Simulation summary

r2SCAN+rVV10 predicts that the reaction O-VO(OiPr)2* + H2O + H2O → O-VO(OH)(OiPr)* + iPrOH + H2O (co-reactant's ligand exchange; following O-H* + VO(OiPr)3 → O-VO(OiPr)2* + iPrOH; the grafted V is bonded to one O of the surface) on α-cristobalite SiO2(101) with 4.9 single Si-OH groups per nm² (1.63 nm² simulation cell) has a distance between H and O at the transition state, the shorter of two bonds the reaction forms of 1.11 Å, a TS bond distance H-O, longer of the two bonds formed in the reaction of 1.41 Å, a transition-state interatomic distance of the V–O bond made in the reaction of 2.03 Å, a transition-state interatomic distance of the O–H bond broken in the reaction, smaller of two values of 1.06 Å, a TS bond length of the longer of the two O–H bonds that are cleaved of 1.31 Å and a d(V–O) at the TS (bond cleaved) of 2.01 Å.

r2SCAN+rVV10 predicts that the reaction OH* + NH3 → NH2* + H2O (surface group's replacement) on hydroxylated β-Ga2O3(010) surface (5.8 terminal OH nm⁻², 5.8 bridging OH nm⁻²) (1.37 nm² simulation cell) has a transition-state interatomic distance of the H–O bond made in the reaction of 1.11 Å, a transition-state interatomic distance of the Ga–N bond made in the reaction of 1.95 Å, a d(N–H) at the TS (bond cleaved) of 1.45 Å, a d(Ga–O) at the TS (bond cleaved) of 2.24 Å and a lower bound on ν‡ (imaginary mode, absolute value) of 447 cm-1.

r2SCAN+rVV10 predicts that the reaction H2O → OH* + H* (dissociative adsorption) on pristine Pd(111) surface (1.05 nm² simulation cell) (remark: r2SCAN+rVV10's magnetism here may be an artefact) has a d(H–O) at the TS (bond cleaved) of 1.63 Å and a lower bound on ν‡ (imaginary mode, absolute value) of 707 cm-1.